Calculated properties

When LiMgAlF6 (space group P-31c, no. 163) is calculated with r2SCAN, the ΔH_f is -3.69 eV atom⁻¹.
When Li2Rh3In2 (space group R-3m, no. 166) is calculated with r2SCAN+rVV10, the ΔH_f is -0.33 eV atom⁻¹.